We ran HSE06-D3(BJ)//r2SCAN+rVV10 on the ligand transfer O* + SOF2 → O-SOF* + F*, which hands F to a top Mg atom (originally bonded to 5 O) on unpassivated MgO(100) surface (periodic surface cell, 1.41 nm² in area) (remark: not checked against measurements; a halogen has also taken the site of a surface O; its electronic state is in doubt; other bonds change too) and found that its reaction energy (from the separated reactants to the product) is -1.01 eV.
When the reaction Hf(N(CH3)2)2CpN* → Hf(N(CH3)2)2(Cp)* + N* on Hf/N-terminated HfN(100) is calculated with rev-vdW-DF2 (remark: this method puts whole depositions too far uphill), the reaction energy (each species adsorbed separately) is 2.00 eV.